According to r2SCAN+rVV10 with HSE06 band edges, the Tiᵢ defect in cubic ordered Mg₀.₇₅Cd₀.₂₅Te in P4̄3m (chemically ordered alloy, growth conditions giving the lowest formation energy, Δμ(Ti) = -0.69 eV with respect to elemental Ti) (remark: a lower state may be missing; an unsure finite-size correction; not checked against measurements) has a formation energy with Fermi level at valence band top (charge +3) of -1.00 eV.

According to r2SCAN with HSE06 band edges, the Te_P defect in cubic ordered Ga₀.₂₅Al₀.₇₅P in P4̄3m (ordered alloy, at the chemical-potential limit that minimizes the defect formation energy, μ_Te = -0.24 eV and μ_P = -0.4 eV referenced to the elements) (remark: not checked against measurements) has a formation energy with Fermi level at valence band top (charge +1) of -0.62 eV and a formation energy with Fermi level in mid gap of 0.53 eV.

At the r2SCAN with HSE06 band edges level, vanadium on the Li site in trigonal LiNbO₃ (dopant-favourable growth limit, (Δμ_V, Δμ_Li) = (-1.34, -1.93) eV with respect to the elements) (remark: not checked against measurements) shows a formation energy with Fermi level at valence band top (charge +4) of -13.03 eV, a formation energy with Fermi level at valence band top (charge +3) of -10.56 eV, a formation energy with Fermi level at valence band top (charge +2) of -7.64 eV, a formation energy with Fermi level at valence band top (charge +1) of -3.98 eV and a formation energy with Fermi level in mid gap of -3.02 eV.

At the r2SCAN with HSE06 band edges level, Cd on Ga's site in Ga3AlP4 in P-43m (an ordered alloy, in the growth that favours it most, with chemical potentials relative to the elements of -0.07 eV for Cd and -0.78 eV for Ga) (remark: not checked against measurements) shows a formation energy with Fermi level at valence band top (charge 0) of 1.34 eV, a formation energy with Fermi level at valence band top (charge -1) of 1.52 eV and a formation energy with Fermi level in mid gap of 0.37 eV.

According to r2SCAN with HSE06 band edges, the Auᵢ defect in B3 AlP (best-case growth conditions for incorporation, μ_Au = 0 eV with the elemental standard state as zero) (remark: a lower state may be missing; not checked against measurements) has a formation energy with Fermi level at valence band top (charge +2) of 1.24 eV, a formation energy with Fermi level at valence band top (charge +1) of 1.18 eV, a formation energy with Fermi level at valence band top (charge -1) of 5.32 eV and a formation energy with Fermi level in mid gap of 2.33 eV.

At the DFT-HSE06 level, the La_Ta defect in orthorhombic Ta₃N₅ in Cmcm (8f Wyckoff site, 6 N neighbours at a mean 2.09 Å, elemental reservoirs) (remark: a hybrid suits this metal reservoir poorly; not checked against measurements) shows a formation energy with Fermi level at valence band top (charge +4) of -0.22 eV.

According to r2SCAN with HSE06 band edges, K on Ti's site in cubic SrTiO3 in Pm-3m (in the growth that favours it most, with chemical potentials relative to the elements of -1.89 eV for K and -8.87 eV for Ti) (remark: not converged with the cell's size; not checked against measurements) has a formation energy with Fermi level at valence band top (charge -1) of 6.50 eV, a formation energy with Fermi level at valence band top (charge -2) of 8.26 eV, a formation energy with Fermi level at valence band top (charge -3) of 9.17 eV and a formation energy with Fermi level in mid gap of 4.18 eV.

According to r2SCAN with HSE06 band edges, the P_O defect in ordered Hf₀.₅Zr₀.₅O₂ in P1̄ (ordered alloy, Wyckoff 2i, site environment 1 Hf + 2 Zr + 1 O, d_avg = 2.20 Å, optimal growth for incorporation on this site, Δμ(P) = 0 eV and Δμ(O) = -3.99 eV vs. the pure elements) (remark: not checked against measurements) has a formation energy with Fermi level at valence band top (charge -3) of 18.32 eV.

At the r2SCAN+rVV10 with HSE06 band edges level, the Ba_Bi defect in monoclinic BiSbTe₃ in P2/m (ordered alloy, at the chemical-potential limit that minimizes the defect formation energy, μ_Ba = -4.34 eV and μ_Bi = -0.67 eV referenced to the elements) (remark: an unsure finite-size correction; not checked against measurements) shows a formation energy with Fermi level at valence band top (charge -1) of 1.16 eV and a formation energy with Fermi level in mid gap of 0.86 eV.

At the r2SCAN with HSE06 band edges level, Fe on Al's site in InAl3P4 in P-43m (an ordered alloy, in the growth that favours it most, with chemical potentials relative to the elements of -0.14 eV for Fe and -0.74 eV for Al) (remark: not checked against measurements) shows a formation energy with Fermi level at valence band top (charge 0) of 1.49 eV, a formation energy with Fermi level at valence band top (charge -1) of 2.82 eV, a formation energy with Fermi level at valence band top (charge -2) of 5.40 eV and a formation energy with Fermi level in mid gap of 1.49 eV.

According to r2SCAN with HSE06 band edges, the Be_Cd defect in cubic CdS in F4̄3m (dopant-favourable growth limit, (Δμ_Be, Δμ_Cd) = (-0.83, 0) eV with respect to the elements) (remark: not checked against measurements) has a formation energy with Fermi level at valence band top (charge +2) of 0.73 eV, a formation energy with Fermi level at valence band top (charge 0) of 0.57 eV and a formation energy with Fermi level in mid gap of 0.57 eV.